Computed values

Within transition-state theory on r2SCAN+rVV10, the reaction Si-C + HCl → Si-Cl + H-C of one molecule with one Si-C bond in hydrogenated amorphous silicon carbonitride (SiCN:H) with 39% H (modelled as Si36N22C28H54) (at one 1.87 Å bond picked as typical, with the attacked Si bonded to 1 N and 3 C, and the leaving C to 2 H and 2 Si at angles of 105°, 113° and 117° to the bond) (remark: not checked against measurements; the glass is a bond-switching model; the highest of 2 saddles; no tunnelling or back reaction) is found to have a log10 of the prefactor in s⁻¹ (including the zero-point term, 900 °C) of 10.7.